Simulation summary

Sr2ZrHfO6 (space group Fm-3m, no. 225)
functional: HSE06
remark: doubtful: it includes the strain energy of another functional's geometry
enthalpy of formation: -3.40 eV per atom

Mn2FePdNi2 (space group P3m1, no. 156)
functional: PBEsol
enthalpy of formation: 0.11 eV per atom

InLaAu2Zn2 (space group C2/m, no. 12)
functional: r2SCAN+SOC
enthalpy of formation: -0.55 eV per atom

Zr2Au4Zn3 (space group C2/m)
functional: r2SCAN+SOC
remark: doubtful: it includes the strain energy of another functional's geometry
enthalpy of formation: -0.43 eV per atom

LiYbGa (space group P-6m2, no. 187)
functional: r2SCAN-L
remark: doubtful: it includes the strain energy of another functional's geometry
enthalpy of formation: -0.33 eV per atom

MgY2Ag (space group Ima2)
functional: r2SCAN
enthalpy of formation: -0.11 eV per atom

CuGa4MnSe8 (space group R3m, no. 160)
functional: SOGGA11
remark: doubtful: it includes the strain energy of another functional's geometry
enthalpy of formation: -0.37 eV per atom

FePt5 (space group C2/m, no. 12)
functional: PET-OMat-S (machine-learned potential)
enthalpy of formation: -0.14 eV per atom

CuCd2AlTe4 (space group I-42m, no. 121)
functional: MACE-MPA-0+D3(BJ) (machine-learned potential)
enthalpy of formation: -0.29 eV per atom

RbAuC2 (space group P4/mmm, no. 123)
functional: PET-MAD-S 1.6+D3(BJ) (machine-learned potential)
enthalpy of formation: 0.14 eV per atom

Hg5BeS3Se3 (space group P3m1)
functional: PET-OMat-S (machine-learned potential)
enthalpy of formation: -0.21 eV per atom

Mg3IrAu2 (space group P4/mmm, no. 123)
functional: PET-OMat-S (machine-learned potential)
enthalpy of formation: -0.52 eV per atom

MnPdO4 (space group C2/m)
functional: r2SCAN+D3(BJ)
enthalpy of formation: -1.20 eV per atom

HfNiC2 (space group P4/nmm, no. 129)
functional: PBEsol
enthalpy of formation: -0.34 eV per atom

C18H8O4 (space group P21/c)
functional: r2SCAN+D3(BJ)
enthalpy of formation: -0.15 eV per atom

NbWAu8 (space group P4/m, no. 83)
functional: TM
enthalpy of formation: 0.20 eV per atom

TlInBiH (space group P3m1, no. 156)
functional: rev-vdW-DF2
enthalpy of formation: 0.12 eV per atom

LaY2Co4Pb2 (space group C2/m, no. 12)
functional: SevenNet-l3i5 (machine-learned potential)
enthalpy of formation: -0.21 eV per atom

K2PdS2 (space group Cmc21, no. 36)
functional: PBEsol
enthalpy of formation: -0.93 eV per atom

Hf2Cr2AlC3 (space group P63/mmc, no. 194)
functional: MACE-MPA-0 (machine-learned potential)
enthalpy of formation: -0.49 eV per atom

TaNi6Ge (space group P4/mmm, no. 123)
functional: LAK
remark: doubtful: it includes the strain energy of another functional's geometry
enthalpy of formation: -0.17 eV per atom

Zr2VNi3 (space group R-3m, no. 166)
functional: PET-OMat-S (machine-learned potential)
enthalpy of formation: -0.33 eV per atom

Tl2MnF4 (space group I4/mmm, no. 139)
functional: WC
enthalpy of formation: -2.14 eV per atom

B2O3-I, relaxed from P31
functional: r2SCAN
enthalpy of formation: -2.57 eV per atom
measured: formation enthalpy = -302 kcal/mol (α, hexagonal, 298 K)

Fe3Rh2PdNi6 (space group Pmm2, no. 25)
functional: MACE-MPA-0 (machine-learned potential)
enthalpy of formation: -0.06 eV per atom

TaW3S8 (space group P-6m2, no. 187)
functional: N12
remark: doubtful: it includes the strain energy of another functional's geometry
enthalpy of formation: -0.86 eV per atom

NiPd2Sn4 (space group Cm)
functional: PBEsol
enthalpy of formation: -0.43 eV per atom

MgTa2Pt4Zn (space group R-3m, no. 166)
functional: PBEsol
enthalpy of formation: -0.54 eV per atom

AgCd2AlSe4 (space group P1), P1 order with 54% unlike pairs
functional: AM05
remark: doubtful: it includes the strain energy of another functional's geometry
enthalpy of formation: -0.50 eV per atom

Zr2AuGa3 (space group R-3m, no. 166)
functional: HSE06
remark: doubtful: it includes the strain energy of another functional's geometry
enthalpy of formation: -0.59 eV per atom

LuSeCl (space group Pmmn, no. 59)
functional: vdW-DF-C09
enthalpy of formation: -2.17 eV per atom

Ag2CuSbTe4 (space group I-42m, no. 121)
functional: r2SCAN
enthalpy of formation: -0.06 eV per atom